Compound; Space group; System; Theory; Work function [eV]
Ba3AlO5; I4/mcm; (001) surface, ending in 2 O over BaAl; r2SCAN meta-GGA; 6.01
ScPtGa; Pnma; (001) surface, ending in Sc over Pt; r2SCAN meta-GGA; 3.61
(210)-oriented PtZrGe surface; Pnma, #62; top layer Ge, then Zr; r2SCAN meta-GGA; 4.35
(100)-oriented Cu3Y5 surface; P4/mmm, #123; top layer a half-occupied layer of Y2Cu2, then Y3Cu; r2SCAN meta-GGA; 3.46
ScRu2; P63/mmc; (0001) surface, ending in half a plane of Ru over Sc; r2SCAN meta-GGA; 2.89
Sr3FeRhO7; I4mm; (101) surface, ending in FeO over O and Sr; r2SCAN meta-GGA; 4.17
(001)-oriented V2AlO4 surface; I41/amd, #141; top layer a half-occupied layer of V2O4, then Al; r2SCAN meta-GGA; 4.14
(100)-oriented L21 InAg2Sc surface; -; top layer a half-occupied layer of Ag, then ScIn; r2SCAN meta-GGA; 4.12
Tm2Au2In; P4/mbm; (201) surface, ending in Au over Tm; r2SCAN meta-GGA; 3.59
(010)-oriented PtY3 surface; Pnma, #62; top layer Y, then YPt; r2SCAN meta-GGA; 2.89
FeCoB2; Amm2; (111) surface, ending in B over Co; r2SCAN meta-GGA; 5.17
(110)-oriented GaIrRuY2 surface; Imm2, #44; top layer Y, then RuIr; r2SCAN meta-GGA; 2.59